First-principles data

amorphous In-Ga-Zn-O (In:Ga:Zn = 2:1:1), O atom (neighbours Zn at 1.90 Å (which has 4 O), Zn at 1.96 Å (4 O), Zn at 1.97 Å (3 O), In at 2.19 Å (6 O); H at 2.14 Å; 2.02 Å from the defect) at an O vacancy holding one H (charge -1; as H on metal; the missing O was bonded to 1 Ga and 2 Zn; nearest metals Zn at 1.6 Å, Ga at 1.6 Å, Zn at 2.2 Å, Zn at 2.6 Å and In at 3.3 Å); HSE06 on r2SCAN geometries (remark: such values missed their lab check; a learned potential made the glass; the structure isn't a minimum in HSE06; it may ionize in a larger cell; metals trap two of the electrons, and in HSE06 such forms are almost never as stable as charge +1); ¹⁷O NMR quadrupolar coupling parameter C_Q: 2.73 MHz; asymmetry parameter η of the electric field gradient tensor: 0.67
amorphous InGaZnO4 of low density (5.24 g/cm³), O atom (bonded to 1 In and 2 Zn; to 1 In, 1 Ga and 2 Zn without the defect; 2.14 Å from the defect) at an O vacancy (charge 0; the missing O was bonded to 1 In, 1 Ga and 1 Zn; nearest metals Zn at 1.6 Å, Ga at 1.8 Å, In at 2.5 Å, Zn at 2.6 Å and In at 3.1 Å); r²SCAN (remark: such values missed their lab check; a learned potential made the glass); ¹⁷O NMR quadrupolar coupling parameter C_Q: 4.58 MHz; asymmetry parameter η of the electric field gradient tensor: 0.82
amorphous In-Ga-Zn-O (In:Ga:Zn = 2:3:1), O atom (bonded to 2 Ga and 2 Zn; 3.97 Å from the defect) at interstitial H (charge +1; as a hydroxyl; nearest metals Ga at 2.4 Å, In at 2.4 Å, Zn at 2.5 Å, Ga at 2.6 Å and Ga at 2.9 Å); r²SCAN (remark: such values missed their lab check; a learned potential made the glass); ¹⁷O NMR quadrupolar coupling parameter C_Q: 3.69 MHz; asymmetry parameter η of the electric field gradient tensor: 0.68
amorphous In-Ga-Zn oxide (In:Ga:Zn = 1:1:2), O atom (bonded to 1 In and 2 Ga at 1.82 to 2.15 Å), defect-free, quenched sample 6; r²SCAN (remark: such values missed their lab check; a learned potential made the glass); ¹⁷O NMR quadrupolar coupling parameter C_Q: 4.07 MHz; asymmetry parameter η of the electric field gradient tensor: 0.27
amorphous In2O3, O atom (bonded to 3 In; 2.88 Å from the defect) at interstitial H (charge -1; as a hydroxyl; nearest metals In at 2.6 Å, In at 2.7 Å, In at 2.8 Å, In at 2.8 Å and In at 3.1 Å); r²SCAN (remark: such values missed their lab check; a learned potential made the glass; it may ionize in a larger cell; metals trap two of the electrons, and in HSE06 such forms are almost never as stable as charge +1; includes a lasting rearrangement of the glass); ¹⁷O NMR quadrupolar coupling parameter C_Q: 5.37 MHz; asymmetry parameter η of the electric field gradient tensor: 0.15